DFT results

[GFN1-xTB (tight binding)] ordered Ge0.75Si0.25 in R3m: volume per atom = 23.7 Å^3/atom
[GFN1-xTB (tight binding)] As1 B3 P2 in Imm2: lowest optical-branch frequency at the BZ center (negative for an imaginary mode) = 201.3 1/cm
[DFT (PBE)] Hg1 S1 Te2 Zn2 in P3m1: a-axis length = 4.310 Å, lattice parameter c = 10.65 Å, mass density = 5.993 g/cm3, nearest-neighbor distance averaged over all atoms = 2.563 Å
[CHGNet 0.3.0 (machine-learned potential)] Cu1 F4 Mn1 in Cmmm: volume per atom = 12.6 Å^3/atom